First-principles data

Formula; Symmetry; Case; Functional; Result
ZnPt₂LaSi₂; #164; -; MACE-MPA-0 (machine-learned potential); lowest optical-branch frequency at the BZ center (negative for an imaginary mode) 60.99 cm^-1
NiCuCo₂Zr₈; #89; -; GGA-PBEsol; lowest optical-branch frequency at the BZ center (negative for an imaginary mode) 88.03 cm^-1
RhKSe₂; #160; biaxially strained by -1.5% in the (0001) plane; HSE; lowest optical-branch frequency at the BZ center (negative for an imaginary mode) 98.54 cm^-1
Cd2Zn2Se3Te; Pm; +6.75% shear strain between [001] and [010]; GGA-PBEsol; lowest optical-branch frequency at the BZ center (negative for an imaginary mode) 32.89 cm^-1
CN₆O; #62; P = 4 GPa; rVV10; lowest optical-branch frequency at the BZ center (negative for an imaginary mode) 42.70 cm^-1
TiCo2Ge; Fm-3m; +2% biaxial strain in the (110) plane, other dimensions held; r²SCAN; lowest optical-branch frequency at the BZ center (negative for an imaginary mode) 191.2 cm^-1
HgW₈; #139; -; GFN1-xTB (tight binding); lowest optical-branch frequency at the BZ center (negative for an imaginary mode) 52.94 cm^-1
Sc4In3N7; R3m; -4.5% uniaxial strain along [0001], other dimensions held; r²SCAN; "lowest optical-branch frequency at the BZ center (negative for an imaginary mode) 77.55 cm^-1; direction-averaged optical dielectric constant 8.409; long-wavelength refractive index n∞ averaged over polarisation directions 2.900"
Nb₃ZrC₃; #160; P = 4.5 GPa; GGA-PBEsol; lowest optical-branch frequency at the BZ center (negative for an imaginary mode) 76.90 cm^-1
SnSSe; #109; uniaxial strain ∥ [110]: +0.5%; r²SCAN; "lowest optical-branch frequency at the BZ center (negative for an imaginary mode) 56.10 cm^-1; average κL at 300 K 4.343 W/m-K; basal-plane (⊥ c) lattice thermal conductivity at T = 300 K 4.394 W/m-K; lattice thermal conductivity κL along c at 300 K 4.242 W/m-K; orientation-averaged phonon thermal conductivity at 300 K for isotopically pure material 4.399 W/m-K"
HgCdZn₂S₃Se; #38; -; PET-OMat-S (machine-learned potential); lowest optical-branch frequency at the BZ center (negative for an imaginary mode) 31.76 cm^-1
AlRh₇; #225; -; GGA-PBEsol; lowest optical-branch frequency at the BZ center (negative for an imaginary mode) 123.5 cm^-1
Zn₃BeSe₂Te₂; #25; -; PET-OMat-S+D3(BJ) (machine-learned potential); lowest optical-branch frequency at the BZ center (negative for an imaginary mode) 44.91 cm^-1
Ga₂VTa; #38; biaxially strained by -0.8% in the (001) plane; r²SCAN; lowest optical-branch frequency at the BZ center (negative for an imaginary mode) 63.42 cm^-1
GaCoFeV; #216; biaxially strained by -1.6% in the (001) plane; r²SCAN; lowest optical-branch frequency at the BZ center (negative for an imaginary mode) 205.3 cm^-1
Au₂YGe₂; #139; P = 9 GPa; GGA-PBEsol; lowest optical-branch frequency at the BZ center (negative for an imaginary mode) 42.97 cm^-1